Simulation summary

Formula	Case	Theory	Remark	Harmonic frequency [cm⁻¹]
amorphous SiO2 with 4.1 OH per nm²	band of the bend of OH bonded to Si (mixed with the Si-O stretch of OH bonded to Si; motion of the slab's own bonds; one mode per cell) at the reacting site after the step O-H* + SiHCl3 → O-SiHCl2* + HCl, 1.5 nm² cell	DFT (PBEsol)	such values missed their lab check in r2SCAN+rVV10; one small patch, and a learned potential made the glass; the product may have lower forms	892